Q: What does r2SCAN+SOC give for Nb6WZn in I4/mmm?
A: The DOS within ~0.4 eV of E$_{F}$ is 0.958 states/eV per atom.

Task: estimate the HSE03 result for a neutral C vacancy (site 3 of 3) in Zr2Ti3C5 in R-3m (40-atom cell).
Answer: DOS within ~0.4 eV of E$_{F}$ 0.157 states/eV per atom

Task: estimate the BEEF-vdW result for neutral B in an interstitial position (B$_{i}$) in CrNi$_{3}$Te$_{4}$ in P$\bar{4}$3m, #215 (periodic cell with 32 atoms).
Answer: DOS within ~0.4 eV of E$_{F}$ 0.674 states/eV per atom, electron spin polarization in an energy window around E$_{F}$ -2.05 %, total magnetization of the cell 0.161 Bohr magnetons and maximum local spin moment 1.116 Bohr magnetons

Task: estimate the DFT-HSE06 result for Sc$_{6}$CrTe$_{2}$ in P$\bar{6}$2m, #189.
Answer: DOS within ~0.4 eV of E$_{F}$ 0.544 states/eV per atom

Q: What does DFT-r2SCAN give for Ti$_{5}$AuIn$_{4}$ in P4/mmm, #123?
A: The DOS within ~0.4 eV of E$_{F}$ is 0.834 states/eV per atom.

Task: estimate the DFT-r2SCAN result for Sr incorporated on the Ca sublattice (Sr$_{Ca}$) (8-fold site) in Ca$_{4}$MgAg$_{5}$ in P4/mmm, #123 (1 out of 16).
Answer: DOS within ~0.4 eV of E$_{F}$ 0.540 states/eV per atom

Q: What does DFT-r2SCAN give for Sc$_{2}$AgGa$_{2}$ in C2/m, #12?
A: The DOS within ~0.4 eV of E$_{F}$ is 0.580 states/eV per atom.

Q: What does HISS give for YbNi$_{2}$As$_{2}$ in Fmmm, #69?
A: The DOS within ~0.4 eV of E$_{F}$ is 0.320 states/eV per atom.

Task: estimate the DFT-HSE06 result for Ta incorporated on the Ti sublattice (Ta$_{Ti}$) in hexagonal C40 TiSi$_{2}$ (x_Ta = 16.7%).
Answer: DOS within ~0.4 eV of E$_{F}$ 0.277 states/eV per atom

Q: What does SOGGA give for Ba2RhBiN in P4/mmm?
A: The DOS within ~0.4 eV of E$_{F}$ is 0.461 states/eV per atom.

Q: What does HSEsol give for HfTiMoSi$_{6}$ in P2, #3?
A: The DOS within ~0.4 eV of E$_{F}$ is 0.218 states/eV per atom.

Q: What does DFT (LDA) give for In incorporated on the W sublattice (In$_{W}$) (site 1 of 2) in SnW$_{2}$MoS$_{8}$ in Pmm2, #25 (1 out of 4)?
A: The DOS within ~0.4 eV of E$_{F}$ is 0.464 states/eV per atom.

Task: estimate the GFN1-xTB (tight binding) result for TiMo$_{3}$S$_{6}$Se$_{2}$ in Pmm2, #25 (remark: doubtful: it relaxed to a cell whose proportions differ from the given one's by over 8%).
Answer: DOS within ~0.4 eV of E$_{F}$ 0.501 states/eV per atom

Task: estimate the DFT-PBEsol result for Au substituting for Zn in Mg2IrZn2 in C2/c (1 in 12).
Answer: DOS within ~0.4 eV of E$_{F}$ 0.338 states/eV per atom

Task: estimate the DFT (LDA) result for a neutral Ga monovacancy (V$_{Ga}$) (site 3 of 3) in In$_{4}$Ga$_{3}$AlSe$_{8}$ in P$\bar{4}$2m, #111 (periodic cell with 32 atoms).
Answer: DOS within ~0.4 eV of E$_{F}$ 0.427 states/eV per atom

Task: estimate the DFT-r2SCAN result for HfTi$_{3}$Ni$_{3}$Si$_{5}$ in Pm, #6.
Answer: DOS within ~0.4 eV of E$_{F}$ 0.626 states/eV per atom

Q: What does BEEF-vdW give for a neutral Al-on-Ni antisite defect (Al$_{Ni}$) in NbMoNi$_{2}$Al$_{4}$ in P$\bar{4}$m2, #115 (periodic cell with 32 atoms)?
A: The DOS within ~0.4 eV of E$_{F}$ is 0.783 states/eV per atom.

Q: What does HISS give for Br incorporated on the C sublattice (Br$_{C}$) in tetragonal YC$_{2}$ in I4/mmm, #139 (1 out of 16)?
A: The DOS within ~0.4 eV of E$_{F}$ is 0.196 states/eV per atom.

Task: estimate the DFT-PBEsol result for a neutral As monovacancy (V$_{As}$) (site 1 of 2) in GaAl$_{2}$N$_{2}$As in P3m1, #156 (periodic cell with 48 atoms).
Answer: DOS within ~0.4 eV of E$_{F}$ 0.146 states/eV per atom

Q: What does DFT-PBEsol give for Zr incorporated on the Ca sublattice (Zr$_{Ca}$) (next to 10 Cu and 2 Zn) in Ca$_{2}$Cu$_{3}$Zn in Fmmm, #69 (1 out of 12)?
A: The DOS within ~0.4 eV of E$_{F}$ is 0.545 states/eV per atom.

Task: estimate the HISS result for six-layer hexagonal BaRuO$_{3}$.
Answer: DOS within ~0.4 eV of E$_{F}$ 0.197 states/eV per atom

Q: What does DFT-r2SCAN give for a neutral Ti vacancy (next to 2 C and 4 N) in Ti2NbC2N in I4mm (30-atom cell)?
A: The DOS within ~0.4 eV of E$_{F}$ is 0.263 states/eV per atom.

Task: estimate the r2SCAN+SOC result for a neutral Si monovacancy (V$_{Si}$) (next to 1 Pd, 6 Ru and 2 Zr) in Zr$_{2}$Ru$_{3}$PdSi$_{3}$ in Amm2, #38 (periodic cell with 36 atoms).
Answer: DOS within ~0.4 eV of E$_{F}$ 0.520 states/eV per atom

Q: What does SOGGA11 give for La$_{3}$Pt$_{4}$Ge$_{2}$Si$_{2}$ in Immm, #71?
A: The DOS within ~0.4 eV of E$_{F}$ is 0.643 states/eV per atom.

Task: estimate the TM result for a neutral Y-on-Sc antisite in YScB4 in P6/mmm (24-atom cell).
Answer: DOS within ~0.4 eV of E$_{F}$ 0.315 states/eV per atom

Task: estimate the DFT-r2SCAN result for Y$_{5}$Zr$_{3}$N$_{8}$ in R$\bar{3}$m, #166.
Answer: DOS within ~0.4 eV of E$_{F}$ 0.207 states/eV per atom

Task: estimate the r2SCAN+SOC result for Cd incorporated on the Al sublattice (Cd$_{Al}$) (5-fold site) in BaZnAl$_{3}$ in I4mm, #107 (1 out of 15).
Answer: DOS within ~0.4 eV of E$_{F}$ 0.360 states/eV per atom

Q: What does vdW-DF-cx give for InPd$_{4}$BiSb$_{2}$ in Imm2, #44?
A: The DOS within ~0.4 eV of E$_{F}$ is 0.467 states/eV per atom.

Task: estimate the r2SCAN+SOC result for fcc Pd.
Answer: DOS within ~0.4 eV of E$_{F}$ 1.741 states/eV per atom

Q: What does DFT-PBEsol give for Zn incorporated on the Co sublattice (Zn$_{Co}$) (site 1 of 6) in Co$_{6}$Ni$_{7}$Cu in P3m1, #156 (x_Zn = 4.17%)?
A: The DOS within ~0.4 eV of E$_{F}$ is 1.138 states/eV per atom, the electron spin polarization in an energy window around E$_{F}$ is -61.22 %, the total magnetization of the cell is 53.53 Bohr magnetons and the maximum local spin moment is 1.718 Bohr magnetons.

Q: What does DFT-r2SCAN give for As incorporated on the Si sublattice (As$_{Si}$) (next to 3 Si, 5 Ta and 2 V) in Ta$_{4}$V$_{2}$Si$_{5}$ in C2/c, #15 (1 out of 20)?
A: The DOS within ~0.4 eV of E$_{F}$ is 0.526 states/eV per atom.

Task: estimate the DFT-r2SCAN result for a neutral Rh monovacancy (V$_{Rh}$) in Rh$_{2}$AuIn in P4/mmm, #123 (periodic cell with 32 atoms).
Answer: DOS within ~0.4 eV of E$_{F}$ 0.783 states/eV per atom